r2SCAN+rVV10, from the Fermi surface run on NiTa₃Se [P4/nmm] finished: mean plasma frequency = 3.24 eV
r2SCAN, from the Fermi surface run on Hg2AuGaO4 [P2/m] finished: mean plasma frequency = 0.90 eV
r2SCAN, from the Fermi surface run on Pt₃Mg₅Pr [Amm2] finished: mean plasma frequency = 4.24 eV
r2SCAN, from the Fermi surface run on Sm3PbN [Pm-3m] finished: mean plasma frequency = 4.14 eV
r2SCAN, from the Fermi surface run on LaIrSi3 [I4mm] finished: mean plasma frequency = 4.02 eV
r2SCAN, from the Fermi surface run on alpha-VSr₂O₄ finished: mean plasma frequency = 2.22 eV
r2SCAN, from the Fermi surface run on As [P2/m] finished: mean plasma frequency = 0.62 eV
r2SCAN, from the Fermi surface run on Ir₃ThSi₂ [P6/mmm] finished: mean plasma frequency = 5.90 eV
r2SCAN, from the Fermi surface run on NaCu3Co4O12 [Im-3] finished: mean plasma frequency = 1.60 eV
r2SCAN, from the Fermi surface run on ReWSc [Imma] finished: mean plasma frequency = 5.05 eV
r2SCAN, from the Fermi surface run on Sn₅Ni₂Na₅As₆ [P3m1] finished: mean plasma frequency = 2.17 eV
r2SCAN, from the Fermi surface run on PtYGe [Pnma] finished: mean plasma frequency = 3.99 eV